Formula, Space group, Case, Functional, Result
tetragonal BaAl3Si, I4mm, (001) face, PBEsol, surface energy 0.80 J/m2
monoclinic Cs3FeO3, P21/c, -, HSE06, formation energy -1.45 eV/atom
rhombohedral Ta12Al8CN3, R32, no spin, r2SCAN, density 11.73 g/cm³; cohesive energy 6.77 eV/atom; states at Fermi level 0.47 per eV per atom
Ra3Zr2O7, I4/mmm, -, r2SCAN, formation energy -3.38 eV/atom